Relaxed structures from a DFT study of a free-standing (110) film of 6 cation layers cut from tetragonal (P42/nmc) HfO2; indexed on a 3.6 × 3.6 × 5.2 Å cell, with 1 HCl taken up on each face per 26 Å² cell

They can include metastable forms, forms that only their symmetry keeps from distorting, and reference structures, such as a clean host or a free molecule. Many lattices were held, and may come from another functional. Learned potentials proposed many of the starting structures, and made any amorphous part.

A film (2 Cl, 2 H, 12 Hf and 24 O atoms), relaxed in r2SCAN+rVV10:
40
Lattice="5.0421 0 0 0 5.1571 0 0 0 31" pbc="T T F"
Cl 1.074 3.152 7.017
H 2.467 1.162 7.967
O 3.654 2.279 7.972
O 1.776 0.53 8.32
Hf 2.726 3.818 8.773
Hf 0.144 1.635 9.064
O 4.232 5.029 9.361
O 1.308 3.193 10.086
O 3.79 2.75 10.457
O 0.902 0.859 10.961
Hf 4.862 4.331 11.333
Hf 2.31 2.06 11.774
O 3.424 0.366 12.085
O 1.233 3.656 12.73
O 3.801 3.183 13.029
O 1.595 1.287 13.612
Hf 2.726 4.76 13.962
Hf 0.201 2.523 14.407
O 4.119 0.838 14.745
O 1.284 4.109 15.361
O 3.756 3.635 15.64
O 0.921 1.749 16.255
Hf 4.839 0.064 16.594
Hf 2.314 2.985 17.038
O 3.445 1.3 17.388
O 1.239 4.562 17.972
O 3.807 4.088 18.27
O 1.616 2.221 18.916
Hf 2.73 0.527 19.226
Hf 0.178 3.414 19.667
O 4.138 1.729 20.039
O 1.25 4.994 20.543
O 3.732 4.551 20.914
O 0.808 2.716 21.639
Hf 4.896 0.952 21.936
Hf 2.314 3.926 22.227
O 3.264 2.057 22.68
O 1.386 0.308 23.028
H 2.574 1.426 23.034
Cl 3.966 4.592 23.983

A film (2 Cl, 2 H, 12 Hf and 24 O atoms), relaxed in r2SCAN+rVV10:
40
Lattice="5.0421 0 0 0 5.1571 0 0 0 30.4" pbc="T T F"
H 4.537 4.475 7.016
Cl 1.609 3.303 7.141
O 3.625 1.403 7.91
O 4.224 4.157 7.864
Hf 4.908 2.476 8.868
Hf 2.784 5.086 8.983
O 1.311 1.273 9.821
O 1.305 3.869 10.07
O 3.797 3.62 10.202
O 3.806 1.043 10.405
Hf 2.399 2.467 11.315
Hf 0.176 5.016 11.343
O 1.222 1.136 12.515
O 1.357 3.703 12.636
O 3.604 1.923 12.84
O 3.954 4.464 12.782
Hf 2.568 0.263 13.933
Hf 5.002 2.852 13.966
O 3.781 1.315 15.2
O 1.26 1.782 15.2
O 3.781 3.921 15.2
O 1.26 4.384 15.2
Hf 2.559 2.853 16.434
Hf 4.993 0.263 16.468
O 3.958 1.924 17.56
O 3.607 4.465 17.618
O 1.162 3.703 17.765
O 1.298 1.136 17.886
Hf 0.121 2.466 19.085
Hf 2.343 5.015 19.058
O 3.756 1.042 19.996
O 3.764 3.619 20.198
O 1.215 3.868 20.33
O 1.209 1.272 20.58
Hf 4.777 5.085 21.417
Hf 2.654 2.475 21.533
O 3.937 1.402 22.491
O 3.336 4.157 22.536
Cl 0.91 3.3 23.259
H 3.023 4.475 23.384
